Computed values

| crystal | symmetry | theory | remark | mixing enthalpy with respect to P3m1 Si4GeSn3 and P3m1 Si4CSn3 [meV per atom] |
|---|---|---|---|---|
| Si8GeCSn6 | #8 | optB88-vdW | doubtful: it includes the strain energy of another functional's geometry | -3.614 |